DFT results

ordered GeS0.5Se0.5, neutral selenium vacancy defect (VSe) in a sheet, pure-element reservoirs, 32-atom supercell by PET-OMAD-S (machine-learned potential) → formation energy 2.0 eV